Crystal  Space group  Method  Result
FeAl2S4  Fd-3m  r2SCAN  mean Fe Bader volume 13.4 Å^3; mean Al Bader volume 4.6 Å^3; mean S Bader volume 25.8 Å^3
FrAuNpSe3  Cmcm  r2SCAN+rVV10  mean Fr Bader volume 40.6 Å^3; mean Au Bader volume 23.8 Å^3; mean Np Bader volume 19.9 Å^3; mean Se Bader volume 32.3 Å^3
orthorhombic Cu5 Ni1 Pd6  Cmmm, no. 65  r2SCAN  mean Ni Bader volume 10.7 Å^3; mean Pd Bader volume 15.6 Å^3; mean Cu Bader volume 10.9 Å^3
NpF5  I4/m  r2SCAN+rVV10  mean Np Bader volume 15.0 Å^3; mean F Bader volume 14.9 Å^3
PuNF  P4/nmm  r2SCAN  mean Pu Bader volume 16.7 Å^3; mean N Bader volume 13.0 Å^3; mean F Bader volume 12.8 Å^3
tetragonal Fe1 Rh3 Sc4  I4/mmm, no. 139  r2SCAN  mean Sc Bader volume 10.4 Å^3; mean Fe Bader volume 19.1 Å^3; mean Rh Bader volume 24.0 Å^3
tetragonal Co6 Ge1 Si1  P4/mmm, no. 123  r2SCAN  mean Co Bader volume 10.8 Å^3; mean Ge Bader volume 13.2 Å^3; mean Si Bader volume 11.4 Å^3
monoclinic Br8 Hg2 K2 Ni1  C2/m, no. 12  r2SCAN+U+rVV10  mean K Bader volume 21.3 Å^3; mean Hg Bader volume 24.1 Å^3; mean Ni Bader volume 12.3 Å^3; mean Br Bader volume 35.2 Å^3
orthorhombic Rb4 S10 U3  Cmmm, no. 65  r2SCAN+rVV10  mean Rb Bader volume 28.3 Å^3; mean U Bader volume 17.9 Å^3; mean S Bader volume 32.4 Å^3
hexagonal Sb5 Ti1 U3  P6₃/mcm, no. 193  r2SCAN+rVV10  mean U Bader volume 22.5 Å^3; mean Ti Bader volume 12.2 Å^3; mean Sb Bader volume 29.4 Å^3
C12H12CoN4O4  C2/c  r2SCAN+rVV10  mean Co Bader volume 9.7 Å^3; mean C Bader volume 9.8 Å^3; mean N Bader volume 14.9 Å^3; mean H Bader volume 5.2 Å^3
orthorhombic Cl3 Pa1  Cmcm, no. 63  r2SCAN+rVV10  mean Pa Bader volume 20.9 Å^3; mean Cl Bader volume 28.3 Å^3
tetragonal Sc1 Y2 Zn1  P4mm, no. 99  r2SCAN  mean Y Bader volume 26.6 Å^3; mean Sc Bader volume 19.9 Å^3; mean Zn Bader volume 29.4 Å^3
orthorhombic Co1 Sc3  Cmcm, no. 63  r2SCAN  mean Co Bader volume 31.2 Å^3
Ba8Rh2N  C2/m  r2SCAN+rVV10  mean Ba Bader volume 43.4 Å^3; mean Rh Bader volume 43.8 Å^3; mean N Bader volume 19.9 Å^3
tetragonal Nb1 O4 Ti1  I4̄m2, no. 119  r2SCAN+U  mean Ti Bader volume 7.9 Å^3; mean Nb Bader volume 9.4 Å^3; mean O Bader volume 14.5 Å^3
CoPt2  Cmcm  r2SCAN  mean Co Bader volume 10.0 Å^3; mean Pt Bader volume 16.3 Å^3
orthorhombic F8 Np2 O1  Immm, no. 71  r2SCAN+rVV10  mean Np Bader volume 15.0 Å^3; mean O Bader volume 15.7 Å^3; mean F Bader volume 15.3 Å^3
rhombohedral Au1 Ba2 Mg1  R3m, no. 160  r2SCAN+rVV10  mean Ba Bader volume 47.9 Å^3; mean Mg Bader volume 19.3 Å^3; mean Au Bader volume 50.1 Å^3
monoclinic Al2 Ca2 Sr1  C2/m, no. 12  r2SCAN  mean Sr Bader volume 25.7 Å^3; mean Ca Bader volume 25.5 Å^3; mean Al Bader volume 47.6 Å^3
tetragonal La3 Sn2  P4/mbm, no. 127  r2SCAN  mean La Bader volume 29.8 Å^3; mean Sn Bader volume 39.7 Å^3
Y2ScAl  P4mm  r2SCAN  mean Y Bader volume 25.7 Å^3; mean Sc Bader volume 19.1 Å^3; mean Al Bader volume 32.5 Å^3
hexagonal Al3 Fe2 La1  P6/mmm, no. 191  r2SCAN  mean La Bader volume 22.2 Å^3; mean Fe Bader volume 20.2 Å^3; mean Al Bader volume 14.9 Å^3
Ru2TaSi  I4/mmm  r2SCAN  mean Ru Bader volume 16.1 Å^3; mean Ta Bader volume 12.1 Å^3
trigonal Ag1 F6 Rb1 Ru1  P312, no. 149  r2SCAN  mean Rb Bader volume 27.8 Å^3; mean Ag Bader volume 21.6 Å^3; mean Ru Bader volume 10.7 Å^3; mean F Bader volume 16.5 Å^3
monoclinic Co3 F19 Sr5  Cc, no. 9  r2SCAN+U  mean Sr Bader volume 16.5 Å^3; mean Co Bader volume 7.3 Å^3; mean F Bader volume 13.8 Å^3
monoclinic Mg2 Np1 Se6 Tl3  C2/m, no. 12  r2SCAN+rVV10  mean Tl Bader volume 29.1 Å^3; mean Mg Bader volume 6.3 Å^3; mean Np Bader volume 19.5 Å^3; mean Se Bader volume 32.8 Å^3
Ni7IrPt4  P-3m1  r2SCAN  mean Ni Bader volume 10.8 Å^3; mean Ir Bader volume 15.2 Å^3; mean Pt Bader volume 15.8 Å^3
cubic Ba1 Fe1 H6 Rb1  F4̄3m, no. 216  r2SCAN  mean Rb Bader volume 25.0 Å^3; mean Ba Bader volume 28.2 Å^3; mean Fe Bader volume 11.1 Å^3; mean H Bader volume 10.7 Å^3
tetragonal Bi2 Ce1 Cu2 La1 Sb2  P4mm, no. 99  r2SCAN+rVV10  mean La Bader volume 23.0 Å^3; mean Ce Bader volume 21.9 Å^3; mean Cu Bader volume 15.1 Å^3; mean Bi Bader volume 33.3 Å^3; mean Sb Bader volume 30.0 Å^3
monoclinic Am1 O3 Rb2  C2/m, no. 12  r2SCAN  mean Rb Bader volume 24.1 Å^3; mean Am Bader volume 16.9 Å^3; mean O Bader volume 15.8 Å^3
Li2CeYSe4  P2/m  r2SCAN  mean Li Bader volume 4.2 Å^3; mean Ce Bader volume 20.7 Å^3; mean Y Bader volume 15.2 Å^3; mean Se Bader volume 37.6 Å^3